{"formula": "CsAgTe", "sg": "P6_3/mmc", "case": "carriers: both", "xc": "HSE06", "hole Fermi surface complexity factor (HSE06)": 2.1, "assured N_v*K* for holes (HSE06)": 2.1, "smallest HSE06-calculated vertical energy distance from the hole band to the next band near the VB edge [eV]": 0.00, "HSE06 mean effective mass m* of the heavier charge carrier [m_0]": 0.24}